DFT results

MIM capacitor stack with an amorphous HfO₂ dielectric and TiN(001) electrodes | r²SCAN (remark: one small model of the interface) | interfacial electron transfer into the electrode per unit area (Bader charge analysis): -0.62 per nm²
a stack of amorphous Al2O3 between Pt(111) electrodes | r²SCAN (remark: one small model of the interface) | interfacial electron transfer into the electrode per unit area (Bader charge analysis): 1.00 per nm²
amorphous SiO₂ layer between (001)-oriented TiN electrodes with an added O coverage of 1.7 nm⁻² | LAK (remark: one small model of the interface) | interfacial electron transfer into the electrode per unit area (Bader charge analysis): -2.26 per nm²
a stack of amorphous HfO2 and amorphous SiO2 between TiN(001) electrodes with 1.7 more O per nm² | r²SCAN (remark: one small model of the interface) | interfacial electron transfer into the electrode per unit area (Bader charge analysis): -2.33 per nm²
a stack of amorphous SiO2 between Pt(111) electrodes | LAK (remark: one small model of the interface; run without spin) | interfacial electron transfer into the electrode per unit area (Bader charge analysis): 0.06 per nm²
W(110)/a-HfO₂/W(110) stack with 6.2 × 10¹⁴ cm⁻² of additional O | GGA-PBEsol (remark: one small model of the interface) | interfacial electron transfer into the electrode per unit area (Bader charge analysis): -7.60 per nm²
symmetric Pt(111)/a-HfO₂/Pt(111) capacitor structure | GGA-PBEsol (remark: one small model of the interface) | interfacial electron transfer into the electrode per unit area (Bader charge analysis): 0.73 per nm²
amorphous Ta₂O₅ layer between (001)-oriented TiN electrodes with an added O coverage of 5.2 nm⁻² | LAK (remark: one small model of the interface) | interfacial electron transfer into the electrode per unit area (Bader charge analysis): -5.57 per nm²